Simulation summary

When Al2Ge4O11 (P-1) (-1% uniaxial strain along [010]) is calculated with rev-vdW-DF2, the electron band mass is 0.43 mₑ.

When SnWO<sub>5</sub> (Pm) ((001) biaxial strain, ε<sub>∥</sub> = +1.6%, ε<sub>⊥</sub> = 0) is calculated with DFT-PBEsol (remark: doubtful), the electron band mass is 0.57 mₑ.

We ran TPSS on CdSnSi<sub>2</sub>O<sub>6</sub> (C2/c) (-1.2% (001) biaxial strain) and found that its electron band mass is 1.87 mₑ.

We ran DFT-PBEsol on Sc<sub>5</sub>AlN<sub>6</sub> (R32) and found that its electron band mass is 0.41 mₑ.

We ran WC on a sheet of Sc<sub>2</sub>BiSbSe<sub>4</sub>Te<sub>2</sub> (remark: doubtful) and found that its electron band mass is 0.17 mₑ.

We ran DFT-PBE on Li<sub>2</sub>TiWO<sub>6</sub> (R3) (remark: doubtful) and found that its electron band mass is 1.43 mₑ.

When ScTaO<sub>4</sub> (P-1) is calculated with LAK, the electron band mass is 1.64 mₑ.

We ran DFT-PBEsol on ScInAlN<sub>3</sub> (Cm) and found that its electron band mass is 0.46 mₑ.